{"compound": "tetragonal-phase (P4mm) PbZr0.5Ti0.5O3(001) with SrO-terminated SrVO3(001) top and bottom contacts shorted together", "system": "17 cation planes thick, ending in (Zr,Ti)O2, ordered alloy, cubic perovskite SrVO3 strained to fit the film, abrupt single-domain model, at the interface that the polarization points away from", "method": "r²SCAN+rVV10", "remark": "not checked against measurements", "areal density of contacts from the film's Ti to the electrode's Sr [per nm²]": 12.6, "shortest length of contacts from the film's Ti to the electrode's Sr [Å]": 3.47, "mean length of contacts from the film's Ti to the electrode's Sr [Å]": 3.47}